r2SCAN molecular dynamics run on Si₀.₅Ge₀.₅(100) with Si–Ge dimers carrying OH on the Si and H on the Ge, the Si end alternating from side to side along the row, recoil ejection of Si(OH) from the surface, kick along the outward normal to the group Si(OH) as a whole, which has 3 Si-Ge bonds to the surface and whose Si lies 2.10 Å below the highest atom, 1.22 nm² cell at 0 K, one trajectory after a recoil of 7.605 eV finished: net rise of the Si(OH) over the first 105.96 fs = 3.51 Å, net rise of the Si(OH) over the first 131.4 fs = 4.00 Å